{"formula": "Li2SiGeO5", "sg": "Cc, monoclinic", "xc": "LAK", "remark": "doubtful: it includes the strain energy of another functional's geometry", "E_mix (ref. Li2Si2O5 and Li2Ge2O5, both Ccc2) [meV atom⁻¹]": 5.814}